* baddeleyite-type hafnia, Va_Hf–Va_O complex, on the O site with 3 Hf neighbours at a mean 2.08 Å, net spin 2 μB at charge +2 and 1 μB at charge +1: DD-r²SCAN + one-dimensional multiphonon theory with HSE06 coupling (remark: the host also self-traps holes; from an extrapolated curve; such values missed their lab check badly, and real capture can be far faster) direct multiphonon capture cross-section at 300 K (hole capture at charge +1) 2.9e-17 cm²
* ordered Hf0.5Zr0.5O2 in Pc, monoclinic, Mg_Hf–Va_O complex, on the O site with 2 Hf + 2 Zr neighbours at a mean 2.19 Å, net spin 1 μB at charge -1 and 0 μB at charge -2, in a metastable form at charge -1: HSE06 + one-dimensional multiphonon theory (remark: depends on where the coupling is taken; such values missed their lab check badly, and real capture can be far faster) direct multiphonon capture cross-section at 300 K (electron capture at charge -1) 2.5e-17 cm², direct multiphonon capture cross-section at 150 K (electron capture at charge -1) 5.5e-18 cm², direct multiphonon capture cross-section at 450 K (electron capture at charge -1) 5.1e-17 cm², direct multiphonon capture coefficient at 300 K (electron capture at charge -1) 2.1e-10 cm³/s, activation energy of the capture cross-section near 300 K (electron capture at charge -1) 0.05 eV
* monoclinic gallium(III) oxide, Pd_Ga, on the Ga site with 6 O neighbours at a mean 2.00 Å, net spin 1 μB at charge 0 and 2 μB at charge -1: DD-r²SCAN + one-dimensional multiphonon theory with HSE06 coupling (remark: such values missed their lab check badly, and real capture can be far faster) direct multiphonon capture cross-section at 300 K (electron capture at charge 0) 2.2e-16 cm²
* tetragonal germania, Va_Ge, net spin 2 μB at charge 0 and 1 μB at charge -1: HSE06 + one-dimensional multiphonon theory (remark: the same atoms are lower as another defect; other routes probably dominate; such values missed their lab check badly, and real capture can be far faster) direct multiphonon capture cross-section at 300 K (hole capture at charge -1) 3.6e-20 cm², direct multiphonon capture cross-section at 150 K (hole capture at charge -1) 5e-20 cm², direct multiphonon capture cross-section at 450 K (hole capture at charge -1) 3.7e-20 cm², direct multiphonon capture coefficient at 300 K (hole capture at charge -1) 3.7e-13 cm³/s, activation energy of the capture cross-section near 300 K (hole capture at charge -1) 0.00 eV